Calculations on Ca3Au2Pb3 (P-62m) with DFT-r2SCAN yield a volume of 26.6 Å³ per atom.
Calculations on the (1 0 0) surface of PdAsSe (No. 198) (slab: large) with RPBE yield an adsorption energy of OH by RPBE of 0.37 eV.
With B3LYP, we obtain for SrMg$_{31}$Ge$_{16}$ (No. 217) a density of 3.08 g/cm³ and an energy above competing phases of 22 meV/atom.
With the study of a molecule's splitting in DFT (r2SCAN, on a path from the gas that only a learned potential relaxed), we obtain for the (1 0 0) surface of Sc$_{2}$ZrO (No. 65) (remark: on (100)) a barrier to splitting gaseous H2 in r2SCAN of 0 eV.
Calculations on zinc-blende Ge$_{0.5}$Si$_{0.5}$ (No. 216) with DD-RSH-CAM with spin-orbit coupling yield a calculated excess of the least direct gap over the band gap by DD-RSH-CAM of 1.60 eV.
With the study of adsorption in HSE06 (starting from r2SCAN's structures), we obtain for the (1 1 1) surface of Zr$_{4}$Zn$_{2}$N (No. 227) (remark: on one of two sides that nearly tie) an adsorption energy of OH by HSE06 of -2.534 eV and an adsorption energy of H less that of OH by HSE06 of 1.06 eV.
With r2SCAN+U, we obtain for a neutral molybdenum-site vacancy (VMo) in BaMo(PO$_{4}$)$_{2}$ (No. 2) (Mo-rich) a formation energy of 9.19 eV.
Calculations on LaYSe$_{3}$ (No. 62) with DFT-r2SCAN yield a density of 5.81 g/cm³, an energy above competing phases of 10 meV/atom and a cohesive energy of 5.40 eV/atom.
Calculations on Gd$_{2}$Hf$_{2}$O$_{7}$ (No. 227) with DFT-r2SCAN yield a magnetic moment of 0.00 μB per atom.
Calculations on the (1 1 0) surface of Pr$_{2}$Ti$_{3}$O$_{8}$Br$_{2}$ (No. 60) with DFT-r2SCAN (remark: 4f levels left out) yield an ionization energy of 6.78 eV.
Calculations on Hg4BeSe5 (I-4) with DFT-r2SCAN yield a formation energy of -0.37 eV per atom.
With DFT-r2SCAN, we obtain for BaIrAs (No. 198) a formation energy of -0.92 eV per atom.
Calculations on Li$_{2}$MgPb (No. 225) with DFT-PBEsol yield a bulk modulus of 33 GPa.
Calculations on Cs8Cd7In8RuF48 (Cm) with DFT-r2SCAN yield a shear modulus of 17 GPa and a Young's modulus of 44 GPa.
Calculations on AgV$_{3}$O$_{8}$ (No. 11) with DFT-HSE06 yield a magnetic moment of 0.00 μB per atom.
Calculations on Fe2GeSi (P4/mmm) with DFT-PBEsol yield a magnetic moment of 0.00 μB per atom. Experiment gives FeSi0.5Ge0.5 (alloy, cubic FeSi type, P213) a saturation moment per atom of 0.1 μB (polycrystal, 5 K, spontaneous moment, SQUID magnetometry).
With r2SCAN+rVV10, we obtain for NiAs-type TiAs a density of 5.84 g/cm³, an energy above competing phases of 10 meV/atom, a cohesive energy of 5.06 eV/atom and a states at Fermi level of 0.79 per eV per atom.
With DFT-r2SCAN, we obtain for CoPdSi (No. 129) a density of 8.55 g/cm³, an energy above competing phases of 54 meV/atom, a cohesive energy of 4.95 eV/atom and a states at Fermi level of 0.62 per eV per atom.
Calculations on the (210) surface of HfTaGe (Pnma) with RPBE yield an adsorption energy of H by RPBE of -1.10 eV, an adsorption energy of N by RPBE of -2.29 eV and an adsorption energy of H less that of N by RPBE of 1.189 eV.
With r2SCAN+rVV10, we obtain for Ca5Au2Sb (I4/mcm) a largest atomic moment of 0.02 μB, a magnetisation of 0.02 T and a size of the spin polarisation at Fermi level of 17 %.
Calculations on a germanium-for-arsenic substitution (GeAs) in Be$_{2}$Si$_{2}$As$_{3}$P (No. 5) with the study of a defect (r2SCAN, against HSE06's band edges) yield a defect's formation energy in mid-gap, under the growth that favours it of 0.87 eV.
With DFT-r2SCAN, we obtain for Y$_{2}$Ti$_{2}$O$_{5}$S$_{2}$ (No. 139) a formation energy of -3.20 eV per atom.
With DFT-r2SCAN, we obtain for the (023) surface of ZrTi2S (Cmcm) a work function of 3.99 eV.
Calculations on the (0 0 1) surface of Ti$_{3}$CuO (No. 63) with r2SCAN+rVV10 yield a surface energy of 2.45 J/m².